Crystal  Case  Method  Result
ruthenium acetylacetonate complex Ru(acac)3 adsorbed on Ru(10-15)  acac: acetylacetonate  rev-vdW-DF2  zero-point energy change on adsorption -0.08 eV; net Bader charge on the adsorbate -1.21 e; work function change on adsorption (one adsorbate per 1.69 nm²) -1.26 eV; highest harmonic wavenumber of the adsorbate 3108 cm-1
SiH2I2 on the bare rhodium (111) surface  coverage 1.01 per nm², reacted: split into SiH (on Rh), H (on Rh) and 2 × I (on Rh), 1 Si-H and 2 I-Si bonds opened  r²SCAN+rVV10  shortest bond from adsorbate I to surface Rh 2.64 Å; shortest bond from adsorbate Si to surface Rh 2.27 Å; shortest bond from adsorbate H to surface Rh 1.78 Å